Simulation summary

rVV10 gives tetragonal CoCuPt4Ru2 (P4/mmm, tetragonal) (-1.5% (001) biaxial strain) a DOS within ~0.2 eV of EF of 1.099 states/eV per atom, a near-EF spin polarization of -15.27 %, a largest atomic spin magnetic moment of 1.955 Bohr magnetons, a magnetocrystalline anisotropy energy E_MCA (positive favors an easy axis) of -0.042 meV per atom, a MAE per unit volume (positive for easy-axis anisotropy) of -0.469 MJ/m³ and an orbital magnetic moment of the most magnetic element of 0.062 Bohr magnetons. PET-OMat-S (machine-learned potential) predicts that trigonal Al3Ga2InN6 (P3m1, trigonal) has a volume per atom of 11.9 A^3/atom. DFT (PBEsol) gives cubic AlCu3 (Pm-3m, cubic) (lattice fixed to that of Ni3Al) a C44 of 137.0 GPa and a Poisson's ratio from the Hill-averaged bulk and shear moduli of 0.357. rigid-ion Morse (force field) gives orthorhombic MgNiO2 (Pmmm, orthorhombic) an isotropic shear modulus μ (Hill approximation) of 108.0 GPa, a VRH Young's modulus of 270.0 GPa, a Poisson's ratio from the Hill-averaged bulk and shear moduli of 0.250, a polycrystalline P-wave velocity of 7.969 km s⁻¹, a polycrystalline transverse sound velocity of 4.600 km s⁻¹ and a θD^el of 721.6 K. PET-MAD-S 1.6 (machine-learned potential) gives tetragonal LiTi (P4/nmm, tetragonal) an isotropic shear modulus μ (Hill approximation) of 23.89 GPa, a VRH Young's modulus of 57.43 GPa, a C11 of 97.74 GPa, a C12 of 2.10 GPa, a C13 of 19.92 GPa and a C33 of 33.79 GPa. HSE06 hybrid DFT gives tetragonal Au3Ni5 (I-4m2, tetragonal) a calculated band gap Eg of 0.00 eV. PET-OMat-S (machine-learned potential) predicts that rhombohedral Co2Fe5Ni (R3m, rhombohedral) has a lowest optical-branch frequency at the BZ center (negative for an imaginary mode) of 136.2 cm-1. HSE06 hybrid DFT gives Y2HfN2S2 (I4/mmm) (on the lattice of La2HfN2S2) a calculated minimum vertical band gap of 1.885 eV. r2SCAN meta-GGA gives tetragonal CrHf6Mn8V (I4/mmm, tetragonal) (lattice fixed to that of Ti6VCrMn8) (remark: doubtful) a polycrystalline transverse sound velocity of 2.847 km s⁻¹ and a θD^el of 409.1 K. LC-ωPBE predicts that tetragonal bismuth(III) arsenate (I41/amd, tetragonal) (lattice fixed to that of BiTaO4) has a calculated band gap Eg of 9.62 eV. vdW-DF3-opt2 gives hexagonal PbRhSc3SiY3 (P-6, hexagonal) a calculated band gap Eg of 0.00 eV. HSE06 hybrid DFT predicts that trigonal BiTiZr6 (P3, trigonal) (remark: doubtful: it includes the strain energy of another functional's geometry) has a relative energy E_rel (reference: Pm-3 ordering) of 3.055 meV per atom. DFT (PBEsol) predicts that Co4Pd3Pt2 (C2/m) has a lowest optical-branch frequency at the BZ center (negative for an imaginary mode) of 107.1 cm-1. HSE06 hybrid DFT predicts that monoclinic tungsten diarsenide (C2/m, monoclinic) (remark: doubtful: it includes the strain energy of another functional's geometry) has a formation energy of -0.12 eV per atom. PBEsol+D3 gives BaMgSbH (P4/nmm) a bulk elastic modulus of 37 GPa. OFR2 predicts that hexagonal scandium arsenide (P63/mmc, hexagonal) (lattice fixed to that of ScSb) has a DOS within ~0.2 eV of EF of 0.149 states/eV per atom. DFT (PBEsol) predicts that trigonal CdCoCsH6 (P312, trigonal) (at a pressure of 12 GPa) has a volume per atom of 10.6 A^3/atom. vdW-DF2 predicts that tetragonal CdPdSr2 (P4/mmm, tetragonal) has a formation energy of -0.70 eV per atom. PET-OMat-S (machine-learned potential) gives CoRuNi2 (Pmm2) (Pmm2 order) a formation energy of 0.10 eV per atom. DFT (PBEsol) gives inverse Heusler CoFe2Ge ([001] axis strained uniaxially by +2%) a DOS within ~0.2 eV of EF of 0.527 states/eV per atom, a mean Fermi speed of 3.512 10⁵ m/s, a near-EF spin polarization of 17.04 %, a largest atomic spin magnetic moment of 2.675 Bohr magnetons, a strain energy Es of 1.659 meV per atom and a σ_uniaxial (tensile > 0) of 2.150 GPa. MACE-MPA-0 (machine-learned potential) predicts that cubic magnesium telluride (F-43m, cubic) has a bulk elastic modulus of 36 GPa. PET-OMat-S (machine-learned potential) gives orthorhombic Ge2Hf2Pd4Si2Zr (Immm, orthorhombic) an isotropic shear modulus μ (Hill approximation) of 71.00 GPa, a VRH Young's modulus of 185.1 GPa, a Poisson's ratio from the Hill-averaged bulk and shear moduli of 0.303, a polycrystalline P-wave velocity of 5.073 km s⁻¹, a polycrystalline transverse sound velocity of 2.696 km s⁻¹ and a θD^el of 351.5 K. evGW0@r2SCAN predicts that tetragonal Al3K2 (I4/mmm, tetragonal) has a calculated band gap Eg of 0.70 eV. DFT (PBEsol) gives tetragonal Al4CoRu2 (P4/mmm, tetragonal) a C33 of 293.6 GPa, a C44 of 79.05 GPa, a Poisson's ratio from the Hill-averaged bulk and shear moduli of 0.285, a polycrystalline P-wave velocity of 6.736 km s⁻¹, a polycrystalline transverse sound velocity of 3.693 km s⁻¹ and a θD^el of 508.8 K.